First-principles data

## Mg₂WRh₃ (space group P4/mmm), Pb(Mg), sublattice concentration 1/8
DFT (PBEsol) results
density of states within about 0.4 eV of the Fermi level: 0.585 states/eV per atom

## ScCu₂Al₃ (space group P6/mmm)
OFR2 results
density of states within about 0.4 eV of the Fermi level: 0.310 states/eV per atom

## HfNb₃V₂N₆ (space group P3m1), Pb(Hf), sublattice concentration 1/4
HSE03 results
density of states within about 0.4 eV of the Fermi level: 0.252 states/eV per atom

## MoAl₅ (space group P6₃22)
GAM results
density of states within about 0.4 eV of the Fermi level: 0.200 states/eV per atom

## VCr4Al (space group F-43m), neutral V-on-Cr antisite, 24-atom cell
MS0 results
density of states within about 0.4 eV of the Fermi level: 0.619 states/eV per atom

## Zr₂In₉ (space group P3̄m1), Nb(Zr), sublattice concentration 1/6
r2SCAN+SOC results
density of states within about 0.4 eV of the Fermi level: 0.406 states/eV per atom

## NbMoSe2Te2 (space group P-6m2)
DFT-LDA results
density of states within about 0.4 eV of the Fermi level: 0.622 states/eV per atom

## Y4SiAsS2 (space group P2/m), Ge substituting for Si, 1 in 4
r2SCAN+rVV10 results
remark: doubtful
density of states within about 0.4 eV of the Fermi level: 0.212 states/eV per atom

## Zr₃S₂Te₄ (space group P3m1), Se(S) (site 1 of 2), 12.5% Se-doped
rVV10 results
remark: doubtful
density of states within about 0.4 eV of the Fermi level: 0.329 states/eV per atom

## Sc2NiGa (space group P4/mmm), neutral Ni vacancy, 32-atom cell
r2SCAN+rVV10 results
density of states within about 0.4 eV of the Fermi level: 0.576 states/eV per atom

## Zr5Ga2Sb (space group Fmmm), Ge substituting for Sb, 1 in 4
r2SCAN+SOC results
density of states within about 0.4 eV of the Fermi level: 1.061 states/eV per atom

## WMo₂CrN₄ (space group P6̄m2)
r2SCAN meta-GGA results
density of states within about 0.4 eV of the Fermi level: 0.520 states/eV per atom

## BaYZn2Ge2 (space group P63/mmc), neutral Y vacancy, 36-atom cell
HSE06 hybrid DFT results
density of states within about 0.4 eV of the Fermi level: 0.358 states/eV per atom

## Au₃Ag₂In (space group Pmmn)
r2SCAN meta-GGA results
density of states within about 0.4 eV of the Fermi level: 0.257 states/eV per atom

## Ti5V3C4 (space group Cm), neutral C vacancy (site 3 of 4), 36-atom cell
DFT (PBEsol) results
density of states within about 0.4 eV of the Fermi level: 0.771 states/eV per atom

## PdPS (space group P213), neutral P interstitial, 24-atom cell
DFT (PBEsol) results
density of states within about 0.4 eV of the Fermi level: 0.434 states/eV per atom

## La₂Ni₃IrGe₄ (space group Cmm2), As(Ge) (next to 2 Ir and 2 Ni), sublattice concentration 1/12
HSE06 hybrid DFT results
density of states within about 0.4 eV of the Fermi level: 0.440 states/eV per atom

## CaMg2Cu2 (space group C2/m)
DFT (PBEsol) results
density of states within about 0.4 eV of the Fermi level: 0.454 states/eV per atom

## Cu₁₄ZnSn (space group Amm2), V(Cu)× (site 1 of 7), 48-atom host supercell
r2SCAN meta-GGA results
density of states within about 0.4 eV of the Fermi level: 0.300 states/eV per atom

## ZrTi₂Te₆ (space group P3̄1m), Mo(Ti), sublattice concentration 1/6
DFT-LDA results
density of states within about 0.4 eV of the Fermi level: 0.563 states/eV per atom

## RuCo4Cu4 (space group I4/mmm)
r2SCAN meta-GGA results
density of states within about 0.4 eV of the Fermi level: 0.722 states/eV per atom
spin polarisation near the Fermi level: -55.89 %
largest spin moment on one atom: 1.999 μB

## LaPdAuSn₂ (space group P4/nmm)
r2SCAN+SOC results
density of states within about 0.4 eV of the Fermi level: 0.401 states/eV per atom

## MgRh2ZnGa2 (space group P-3m1)
HLE17 results
density of states within about 0.4 eV of the Fermi level: 0.412 states/eV per atom

## Fe₅Pt₄ (space group I4/mmm)
DFT (PBEsol) results
density of states within about 0.4 eV of the Fermi level: 1.070 states/eV per atom
spin polarisation near the Fermi level: -33.40 %
largest spin moment on one atom: 2.741 μB

## Ta₃Cr₅N₄ (space group P4mm), Mo(Cr) (site 5 of 5), 20% Mo-doped
MS1 results
remark: doubtful
density of states within about 0.4 eV of the Fermi level: 0.426 states/eV per atom
spin polarisation near the Fermi level: 3.20 %
net spin moment of the cell: 3.93 μB
largest spin moment on one atom: 2.626 μB

## TiCoPtCu (space group Pmmm), Zn(Pt), sublattice concentration 1/8
HSE06 hybrid DFT results
density of states within about 0.4 eV of the Fermi level: 0.374 states/eV per atom

## Y₄PdGa₁₂ (space group Im3̄m), V(Y)×, 34-atom host supercell
HSE06 hybrid DFT results
density of states within about 0.4 eV of the Fermi level: 0.280 states/eV per atom

## Y₆Bi₃TeSe₂ (space group C2/m)
r2SCAN+SOC results
density of states within about 0.4 eV of the Fermi level: 0.421 states/eV per atom

## Ti₃Nb₁₃ (space group Amm2)
SCAN results
density of states within about 0.4 eV of the Fermi level: 1.461 states/eV per atom

## Bi₃TeSe₃ (space group P2₁/m)
DFT (PBEsol) results
density of states within about 0.4 eV of the Fermi level: 0.324 states/eV per atom
shear modulus (Hill average): 12.36 GPa
Young's modulus (Hill average): 33.37 GPa
Poisson's ratio (Hill average): 0.350
longitudinal speed of sound in a polycrystal: 2.701 km/s
transverse speed of sound in a polycrystal: 1.298 km/s

## Hf₂TiVO₈ (space group Pmmm), Vac(O)× (next to 1 Hf and 2 Ti), 36-atom host supercell
DFT (PBEsol) results
density of states within about 0.4 eV of the Fermi level: 0.345 states/eV per atom
spin polarisation near the Fermi level: 83.90 %
net spin moment of the cell: 4.986 μB
largest spin moment on one atom: 1.222 μB

## LaYPd₅Ga₂ (space group P4/mmm)
HSE06 hybrid DFT results
density of states within about 0.4 eV of the Fermi level: 0.402 states/eV per atom